Calculated properties

compound, symmetry, theory, result
ScCuSrS3, Cmcm, r²SCAN, binding energy of a hydrogen-like donor 49.8 meV; orbital radius of a hydrogen-like donor 8.4 Å; static permittivity that screens a point charge 17.3
CsPd4As2, Cmmm, r²SCAN, formation energy -0.44 eV/atom
Cr4La3SrO12, Cm, r²SCAN, net magnetic moment 0.00 μB/atom
Bi7As9O24, P1, HSE, calculated band gap 3.83 eV
LiPtAsS2, P21, rev-vdW-DF2, formation energy -0.61 eV/atom
CuLiKCsTe2, P-4m2, HSE06+D3, calculated band gap 1.93 eV
V3SnPb2SrTlO12, P-1, HSE, calculated least direct gap 3.58 eV; density 5.53 g/cm³; energy above competing phases 33 meV/atom
NbCuBa2O6 (221), Fm-3m, r²SCAN, surface energy 1.15 J/m2